Computed values

Crystal & System & Method & Remark & Result \\
\hline
B-O bond breaking by acid hydrolysis (H$_3$O⁺, aqueous) in the B(OH)$_2$-OB(OH)$_2$ cluster model of B$_2$O$_3$ & with 3 extra explicit water molecules and 1 M etchant, via an associative route & DLPNO-CCSD(T)/CBS//B3LYP-D4 plus ωB97M-V/SMD solvation & this method missed its lab check; probably too high, as the hydronium must stay beside the bond & product-complex free energy at 25 °C, referenced to the free reactants 30.6 kJ mol⁻¹ \\
bare (0001)-oriented ruthenium surface & ordered monolayer of the thiol C10H5F17S (R-SH → RS* + ½ H2, R = 1H,1H,2H,2H-perfluorodecyl), 2.65 molecules/nm², 1 per cell & optB88-vdW on rev-vdW-DF2 geometries & not checked against measurements & reaction energy per molecule relative to the uncoated surface and gas-phase molecules (negative = favorable) -3.19 eV \\